Simulation summary

Q: What does HSE06-D3(BJ)//r2SCAN+rVV10 give for the reaction Al* + 3 F* + 2 NMe3(g) → Al vacancy + AlF3(NMe3)2(g) at a top Al atom (originally bonded to 3 F and 3 O) on fluorinated α-Al₂O₃(0001) with 10.2 F/nm² (1.37 nm² cell of a rebuilt version of the surface) (remark: not checked against measurements; the surface has many rebuilt forms, and lower ones may exist)?
A: The ΔE_rxn per atom removed (overall reaction) is 1.63 eV.

Task: estimate the hybrid DFT (HSE06) result for the (Si_B + V_N) complex in hexagonal BN (at the measured lattice, charge -1, spin 1/2, about C2 symmetry, nucleus: B with 3 N at 1.42 to 1.44 Å, 2.68 Å from the atom with the most spin, mean of 2 alike).
Answer: CQ(¹¹B) 3.74 MHz, asymmetry parameter of the electric-field-gradient (EFG) tensor 0.15, spin-up minus spin-down electron count in the atom's Voronoi cell 0.015 electrons, net s-electron spin within the atom's projector augmented-wave sphere 0.001 electrons and p contribution to the site's PAW-sphere spin magnetisation 0.009 electrons

Q: What does r2SCAN+rVV10 give for In-substituted rutile TiO₂ with interstitial hydrogen (8-f.u. supercell, 2 In_Ti, 2 H_i) (lowest in energy of the configurations tested, no applied stress, space group Pm) (remark: not checked against measurements; another form of the cell is lower in this method)?
A: The In effective coordination number is 6, the max. In displacement from ideal site is 0.06 Å, the max. O displacement from ideal site is 0.21 Å, the mean bond distance around H is 0.979 Å, the d_min of H bonds is 0.979 Å and the H effective coordination number is 1.

Q: What does PBEsol on r2SCAN+rVV10 geometries give for a free-standing (112) film of 8 cation layers cut from tetragonal (P42/nmc) HfO2 (indexed on a 3.6 × 3.6 × 5.2 Å cell, with 2 H2O taken up on each face per 36 Å² cell) (remark: not checked against measurements; it may have no barrier to the lower form; sensitive to the arrangement of H; only metastable)?
A: The abs. face-to-face vacuum-level offset is 0.02 eV.

Q: What does r2SCAN+rVV10 give for a Si atom (in ClH2Si; bonded to 2 H and Cl, and to O of the surface) of reacted SiH2Cl2 (split into ClH2Si (on O) and Cl (on Zn)) on hydroxyl-terminated wurtzite ZnO(0001) with bridging OH at a surface density of 5.6 nm⁻² (adsorbed at a surface density of 0.92 × 10¹⁴ per cm²) (remark: the slab has an unscreened polarization field; other products may be lower)?
A: The distance from Si to its nearest bonded H neighbour is 1.48 Å, the longest Si–H bond length is 1.50 Å, the r(Si-Cl) is 2.10 Å, the r(Si_ads–O_surf) is 1.59 Å and the z − z(top heavy atom of the adsorbate-free surface) is 1.7 Å.

Task: estimate the DFT (r2SCAN) result for a self-supporting film (orientation (01-12), thickness 0.63 nm) of trigonal Pt₂Al₃ [P-3m1, trigonal] (9-monolayer film, J ∥ [01-1-1], 300 K) (remark: not checked against measurements).
Answer: width-normalised Sharvin conductance GSh/W 3.21 G₀/nm, area-normalized ballistic conductance 0.392 ×10¹⁵ S/m², Sharvin conductance per unit area relative to the bulk value 0.891 and ratio of electrical conductivity to that of the bulk for a common constant relaxation time 0.416

Q: What does hybrid DFT (HSE06) give for interstitial N next to interstitial O in diamond cubic Si [Fd-3m] (net spin 0 μB at charge +1 and 1 μB at charge 0) (remark: one charge is never the lowest (negative U); one vibration describes it poorly; such barriers missed their lab check, and real ones can be far lower)?
A: The classical hole trapping barrier from configuration-coordinate potential energy curves, defect charge 0 before capture is 0.61 eV.

Q: What does DFT-PBEsol give for the bcc W Σ13 (431)[-111] symmetric tilt grain boundary containing C (solute concentration at the boundary of 1 atom/1.02 nm²) (remark: the same calculation in r2SCAN missed its lab check)?
A: The E_seg,min (from a bulk W interstitial site, negative if bound) is -2.28 eV.